Calculated properties

compound & system & theory & remark & net Bader charge on the Ga atom [e] & total Bader charge on the ligands [e] & outward atomic displacement of Ga [Å] & shortest gallium–surface bond length [Å] & number of remaining Ga–surface bonds \\
\hline
fivefold site of GaF3(01-12) & top Ga atom (originally bonded to 5 F) carrying 1 TMEDA (TMEDA = tetramethylethylenediamine), lateral cell area of 2.01 nm² & r2SCAN+rVV10 & - & 2.15 & 0.46 & 0.39 & 1.87 & 5 \\
fluorinated β-Ga2O3 (010) surface with an F coverage of 11.6 nm⁻² & top Ga atom (originally bonded to 3 F and 2 O) carrying 1 CH3 (the surface has 1 F fewer), lateral cell area of 1.37 nm² & r2SCAN+rVV10 & the surface is metastable, as it has a lower form & 1.69 & -0.22 & 0.12 & 1.86 & 3 \\